First-principles data

| formula | case | functional | remark | ¹⁷O NMR quadrupolar coupling parameter C_Q [MHz] |
|---|---|---|---|---|
| amorphous-phase InGaZnO4 | O atom (bonded to 1 In, 2 Ga and 1 Zn at 1.91 to 2.33 Å), undefected host, quenched structure no. 1 | LAK on r²SCAN geometries | such values missed their lab check; a learned potential made the glass | -2.95 |